compound	system	method	remark	result
a-In–Ga–Zn–O with cation ratio In:Ga:Zn = 10:1:1	hydroxyl's O at interstitial H (charge +1)	r2SCAN with half a core hole	such values missed their lab check; a learned potential made the glass; some sites aren't minima in HSE06; some sites include a lasting rearrangement of the glass	scatter (1σ) of the shift of the centroid of the O K-edge absorption (over 15 sites) 0.21 eV; shift of the centroid of the O K-edge absorption (relative to the same atom without the defect, mean over the 4 sites where it's bonded to 2 In) 1.62 eV; shift of the centroid of the O K-edge absorption (relative to the same atom without the defect, mean over the 4 sites where it's bonded to 2 In and 1 Zn) 1.37 eV; shift of the centroid of the O K-edge absorption (relative to the same atom without the defect, mean over the 7 sites where it's bonded to 3 In) 1.47 eV
a-In–Ga–Zn–O with cation ratio In:Ga:Zn = 1:3:2	O atom (of those within 4 Å) whose 1s level changes most at an O vacancy (charge +2)	r2SCAN with half a core hole	such values missed their lab check; a learned potential made the glass; some sites include a lasting rearrangement of the glass	scatter (1σ) of the shift of the centroid of the O K-edge absorption (over 16 sites) 0.30 eV; shift of the centroid of the O K-edge absorption (relative to the same atom without the defect, mean over the 5 sites where it's bonded to 2 Ga and 1 Zn) -0.15 eV; shift of the centroid of the O K-edge absorption (relative to the same atom without the defect, mean over the 3 sites where it's bonded to 3 Ga) -0.06 eV; shift of the centroid of the O K-edge absorption (relative to the same atom without the defect, mean over the 3 sites where it's bonded to 1 In, 2 Ga and 1 Zn) -0.19 eV